| crystal | symmetry | system | functional | remark | hole mass (harmonic mean over directions) [m_e] |
|---|---|---|---|---|---|
| Al1 As2 In2 Sb1 | Imm2, No. 44 | - | r2SCAN+rVV10 | - | 0.093 |
| Ag1 Li1 O6 Ta2 | Cmmm, No. 65 | at 2 GPa | vdW-DF | - | 0.895 |
| O6 Sc2 Sn1 Zn1 | P-6m2, No. 187 | - | DFT (PBEsol) | - | 6.589 |
| ordered Hf0.25Zr0.75O2 | Pmm2, No. 25 | - | GLLB-SC | doubtful | 1.447 |